hexagonal ZrB2 in P6/mmm, vacancy-mediated tantalum diffusion, on Zr's site, paired with a vacancy of Zr; r2SCAN; Bader charge on Ta in the most stable configuration 1.47 e; local magnetic moment on Ta in the most stable configuration 0 μ_B; defect relaxation volume in the ground state -8.0 Å^3; shortest Ta–B interatomic distance in the most stable configuration 2.51 Å; shortest Ta–Zr interatomic distance in the most stable configuration 3.15 Å
clean Ta(110) surface, surface Ta atom (bonded to 10 Ta, and to F and Cl of the adsorbate; level with the adsorbate-free surface's top heavy atom; one of 2 alike) beside reacted ClF3 (split into Cl (on Ta) and 3 × F (on Ta)), coverage 0.81 per nm²; r²SCAN on r²SCAN+rVV10 geometries (remark: other products may be lower); Ta Bader charge (ground state) 0.34 e; Bader charge of Ta with the core hole (hole charge included) -0.33 e; peak-to-peak variation of the initial-state tantalum 4f7/2 shift among like atoms 0.08 eV
adsorbate-free cubic-phase TaN(100) with structural distortion, surface Ta atom (bonded to 5 N, and to I of the adsorbate; 0.6 Å below the adsorbate-free surface's top heavy atom; one of 2 alike) beside reacted HI (split into I (on Ta) and H (on Ta)), coverage 0.65 per nm²; r²SCAN on r²SCAN+rVV10 geometries (remark: the thin slab distorts; the surface is metastable, as it has a lower form; other products may be lower); Ta Bader charge (ground state) 1.79 e; Bader charge of Ta with the core hole (hole charge included) 1.30 e
(101)-oriented α-cristobalite SiO2 with a single-silanol surface concentration of 4.9 × 10¹⁴ cm⁻², Ta atom (in Cl3H2NTa; bonded to N and 3 Cl, and to 2 O of the surface) of the adsorbed product of the step O-TaCl4* + NH3 → O-TaCl3(NH2)* + HCl (earlier: TaCl5 binds at O-H and loses Cl as HCl), coverage 0.61 per nm²; r²SCAN on r²SCAN+rVV10 geometries (remark: the product may have lower forms); Ta Bader charge (ground state) 2.69 e; Bader charge of Ta with the core hole (hole charge included) 2.46 e; Bader electron gain ΔN of the adsorbate in response to core ionization (overestimates the transferred charge) 0.34